First-principles data

Task: estimate the DFT-LDA result for Ti2SnP (P63/mmc).
Answer: density of states within about 0.4 eV of the Fermi level 0.737 states/eV per atom

Task: estimate the r2SCAN meta-GGA result for BiCuCa (F-43m).
Answer: density of states within about 0.4 eV of the Fermi level 0.067 states/eV per atom

Task: estimate the rev-vdW-DF2 result for MnSeS (P-3m1) (2 + 2 superlattice).
Answer: density of states within about 0.4 eV of the Fermi level 0.540 states/eV per atom, spin polarisation near the Fermi level -30.31 % and largest spin moment on one atom 2.648 μB

Q: What does r2SCAN meta-GGA give for ReMoB2 (P2/c) (2 + 2 superlattice)?
A: The density of states within about 0.4 eV of the Fermi level is 0.482 states/eV per atom.